First-principles data

formula, symmetry, case, method, dNN(P–N) at q = +3 [Å], dNN(P–N) at q = +2 [Å], dNN(P–N) at q = +1 [Å], dNN(P–C) at q = 0 [Å], dNN(P–C) at q = -1 [Å], dNN(P–C) at q = -2 [Å]
Si2CN4, "Aea2, #41", P interstitial defect, r2SCAN meta-GGA, 1.81, 1.82, 1.75, 1.75, 1.79, 1.85